crystal & functional & remark & E$_{TS}$ − E$_{IS}$, with the reactants adsorbed separately as the initial state [eV] \\
\hline
reaction Ru(C6H6)* + O* → Ru* + cyclo[CH(O)CHCHCHCHCH]* on Ru(10-11) & RPBE//rev-vdW-DF2 & the saddle is only one stage's, and another may be higher; DFT didn't follow the whole path & 2.07 \\